According to PBEsol ΔSCF on r²SCAN geometries, N$_{i}$ in monoclinic zirconia (charge +3, atom: Zr with 7 O at 2.00 to 2.34 Å and 1 N at 2.70 Å, 2.7 Å from the defect) (remark: such values missed their lab check, which had only other elements) has a binding-energy shift of the Zr 3d photoemission peak from its position in the defect-free material of 0.80 eV.